First-principles data

HSE run on W₃MoSeTe₇ (#156), Bi_Te center (site 3 of 7), 1 in every 21 substituted (remark: doubtful) finished: total spin moment ms of the cell = 1 μ_B